{"compound": "K3Cr2VTe6", "space_group": "C2/m", "method": "r2SCAN+rVV10", "formation energy [eV/atom]": -0.8}
{"compound": "rhombohedral RbK(BF₄)₂", "space_group": "R3̄m, rhombohedral", "method": "DFT-r2SCAN", "formation energy [eV/atom]": -3.2}